Simulation summary

[r2SCAN+U+rVV10] thallium manganese chloride (TlMnCl3) (Imma): largest altermagnetic band splitting = 0.16 eV, average AM spin splitting = 0.024 eV, energy gain of the most stable altermagnetic configuration over the lowest non-altermagnetic one = 10.8 meV per magnetic atom
[r2SCAN+U+rVV10] CoO (P63/mmc): largest altermagnetic band splitting = 0.47 eV, average AM spin splitting = 0.086 eV, energy gain of the most stable altermagnetic configuration over the lowest non-altermagnetic one = 39.7 meV per magnetic atom